Task: estimate the SevenNet-l3i5 (machine-learned potential) result for Te-site I (6-fold site) in Sb8Te3 (C2/m, No. 12) (1 in every 9 substituted) (remark: doubtful: it includes the strain energy of another functional's geometry).
Answer: substitution energy E_sub -0.11 eV

Q: What does r2SCAN give for Pt-site Pb in α-diplatinum silicide (1 in every 16 substituted)?
A: The substitution energy E_sub is 4.22 eV.

Task: estimate the PBEsol result for Ir-site Pd in Hf2IrAl3 (P63/mmc, No. 194) (1 in every 6 substituted).
Answer: substitution energy E_sub 0.39 eV

Task: estimate the r2SCAN result for Ge substituting for Sb in PdNiSb (F-43m) (1 in 8).
Answer: substitution energy E_sub 0.52 eV

Task: estimate the N12 result for Zr substituting for Cr in C15 NbCr2 (Fd-3m) (1 in 16).
Answer: substitution energy E_sub 1.23 eV

Task: estimate the r2SCAN result for Zn-site Hg (site 3 of 6) in Mg2Zn6S5Se3 (P3m1, No. 156) (1 in every 18 substituted).
Answer: substitution energy E_sub 1.38 eV

Task: estimate the BEEF-vdW result for Sr-site Ba in LiSrBi (Pnma, No. 62) (1 in every 8 substituted).
Answer: substitution energy E_sub 0.01 eV

Task: estimate the HSE06 result for Y-site Mn in M-yttrium orthoniobate (1 in every 4 substituted) (remark: doubtful: it includes the strain energy of another functional's geometry).
Answer: substitution energy E_sub 6.90 eV

Q: What does r2SCAN give for Pt-site Al in CaYPt2 (Fm-3m, No. 225) (1 in every 16 substituted) (remark: doubtful)?
A: The substitution energy E_sub is 2.10 eV.

Task: estimate the PET-MAD-S 1.6 (machine-learned potential) result for Se-site Br in Cd2ZnSeTe2 (Cm, No. 8) (1 in every 6 substituted).
Answer: substitution energy E_sub 0.29 eV

Task: estimate the PBEsol result for F substituting for O in NaBa2O6I (I4/mmm) (1 in 18).
Answer: substitution energy E_sub -1.06 eV

Q: What does r²SCAN+D3(BJ)-ATM give for Zn-site Cu in TiAu3Zn2 (P4/mmm, No. 123) (1 in every 8 substituted)?
A: The substitution energy E_sub is 0.35 eV.

Task: estimate the PET-OMat-S (machine-learned potential) result for Zn substituting for Ga (4-fold site) in Sr2Pt4Ga3Bi (C222) (1 in 9).
Answer: substitution energy E_sub 0.18 eV

Q: What does r2SCAN give for Ru-site Au (next to 6 Ru and 8 Ti) in ScTi2Ru3 (P4/mmm, No. 123) (1 in every 12 substituted) (remark: doubtful)?
A: The substitution energy E_sub is 0.68 eV.

Task: estimate the vdW-DF2 result for Sr substituting for Ba in BaMgLaRuO6 (I-4) (1 in 4) (remark: not the ground state; doubtful: it includes the strain energy of another functional's geometry).
Answer: substitution energy E_sub -0.33 eV

Q: What does AM05 give for Ag-site Li (14-fold site) in La4PdAg3 (P4/mmm, No. 123) (1 in every 12 substituted) (remark: doubtful: it includes the strain energy of another functional's geometry)?
A: The substitution energy E_sub is 0.57 eV.

Task: estimate the r2SCAN result for Co substituting for Ni in ZrNiSi2 (Cmcm) (1 in 8).
Answer: substitution energy E_sub 0.16 eV

Task: estimate the PBEsol result for Ge-site Ni in LaZn2GaGe (Cmme, No. 67) (1 in every 6 substituted).
Answer: substitution energy E_sub 0.51 eV

Task: estimate the PET-OMAD-S (machine-learned potential) result for Si-site Sb (8-fold site) in CaNi4Si6 (I-42m, No. 121) (1 in every 18 substituted).
Answer: substitution energy E_sub 1.11 eV

Task: estimate the rVV10 result for S-site P (3-fold site) in LaCr6S8 (R-3, No. 148) (1 in every 16 substituted) (remark: doubtful: it includes the strain energy of another functional's geometry).
Answer: substitution energy E_sub 1.72 eV

Task: estimate the r2SCAN result for Sr-site La in SrAgCu2Sb2 (P-3m1, No. 164) (1 in every 4 substituted).
Answer: substitution energy E_sub -0.69 eV

Q: What does PBEsol give for Al-site In (next to 12 Ti) in Ti8Al3 (C2/m, No. 12) (1 in every 9 substituted)?
A: The substitution energy E_sub is 0.35 eV.

Task: estimate the PBEsol result for As-site Si in CaTaAs2 (R-3m, No. 166) (1 in every 14 substituted).
Answer: substitution energy E_sub 1.16 eV

Task: estimate the HSE06 result for Cl-site S in Rb2KRhCl6 (P-3m1, No. 164) (1 in every 18 substituted).
Answer: substitution energy E_sub 2.34 eV

Task: estimate the r2SCAN result for Te-site Bi in stannite-type Cu2CdGeTe4 (1 in every 16 substituted).
Answer: substitution energy E_sub 1.16 eV

Q: What does PBEsol give for As substituting for Se in Cu2CdSnS2Se2 (C2) (1 in 8)?
A: The substitution energy E_sub is 1.02 eV.

Task: estimate the r2SCAN result for Al-site B in In3Ga3Al2P8 (P222, No. 16) (1 in every 4 substituted).
Answer: substitution energy E_sub 2.05 eV

Task: estimate the r2SCAN result for O-site C in KBaTa2O6 (I4/mmm, No. 139) (1 in every 18 substituted).
Answer: substitution energy E_sub 6.16 eV

Task: estimate the BEEF-vdW result for vanadium-site Cr (14-fold site) in V8W (I4/mmm, No. 139) (1 in every 24 substituted) (remark: doubtful: it includes the strain energy of another functional's geometry).
Answer: substitution energy E_sub -0.05 eV

Task: estimate the PBEsol result for Sr-site Ir in scheelite-type strontium molybdate(VI) (I41/a, No. 88) (1 in every 4 substituted).
Answer: substitution energy E_sub 9.29 eV

Task: estimate the PBEsol result for In-site Hg in InSbSnS (R3m, No. 160) (1 in every 8 substituted) (remark: doubtful).
Answer: substitution energy E_sub 0.77 eV

Task: estimate the PBEsol result for Ti-site Hf (site 1 of 2) in Ba4Ti3O10 (Fmm2, No. 42) (1 in every 6 substituted).
Answer: substitution energy E_sub -0.89 eV